{"formula": "trigonal C1 Hf1 N1 Zr1", "sg": "P3m1", "case": "3/3 superlattice", "xc": "r2SCAN", "computed band gap [eV]": 0.00}
{"formula": "monoclinic ordered Pb2CSi0.5Ge0.5", "sg": "Pm", "case": "1/1 superlattice", "xc": "optB88-vdW", "computed band gap [eV]": 0.00}
{"formula": "CsKNa2Au4", "sg": "Pmmm", "case": "1 + 1 superlattice", "xc": "PBE", "energy of formation [eV per atom]": -0.25}
{"formula": "Cd2 Cl1 P1", "case": "2D slab, bilayer, 0° twist, Cd atop Cd", "xc": "PBE+D3", "remark": "doubtful", "work function [eV]": 4.56}